Calculated properties

formula & symmetry & case & theory & remark & work function [eV] \\
\hline
Cr₂ScTe₄(001) surface & C2/m & t_film = 18.4 Å & rev-vdW-DF2 & - & 5.09 \\
ZnZr₂C(001) surface & Cmcm & t_film = 9.1 Å & AM05 & - & 3.28 \\
NiRhFeMo(100) surface & I-4m2 & t_film = 7.3 Å & DFT-r2SCAN & doubtful & 4.56 \\
Cr₂CoTe₄ & - & slab model of the (001) surface, approximately 12 Å thick, indexed in the ordered unit cell, with S on the outermost Te sites & DFT-PBEsol & - & 4.80 \\
Ni2InGa2 & - & (10-10) film, about 11 Å thick (on the ordered crystal's own axes), with Al for the outermost Ga & DFT-PBEsol & - & 4.74 \\
SrRh2As2 & P21/c & (110) surface, 7.8 Å film & rev-vdW-DF2 & - & 4.16 \\
CoRu₂Mn₃As₃(010) surface & Amm2 & t_film = 22.0 Å & DFT-r2SCAN & - & 4.22 \\
Ga₂NiRh₃(11-20) surface & P-3m1 & t_film = 4.2 Å & DFT-HSE06 & - & 4.80 \\
Ru₂YCP(100) surface & Cmcm & t_film = 5.6 Å & SOGGA & - & 4.04 \\
BaAuGa2 & Cmcm & (001) surface, 3.6 Å film & WC & - & 3.18 \\
NbW2Mo3 & Cmmm & (100) surface, 9.0 Å film & DFT-HSE06 & - & 4.70 \\
Fe2MnGeN & I4/mcm & (100) surface, 7.7 Å film & DFT-HSE06 & not the ground state; doubtful & 3.55 \\
AlZn₄Pt₂Si & - & slab model of the (11-20) surface, approximately 10 Å thick, indexed in the ordered unit cell, with Pd on the outermost Pt sites & DFT-r2SCAN & - & 4.77 \\
RuB & - & slab model of the (11-20) surface, approx. thickness 7 Å, Co instead of the outermost Ru & DFT-PBEsol & - & 4.54 \\
V2W & P-3m1 & (10-10) surface, 7.3 Å film & r2SCAN+D3(BJ) & - & 3.87 \\
CdSb2 & P-3m1 & (0001) surface, 21.9 Å film & DFT (LDA) & - & 4.99 \\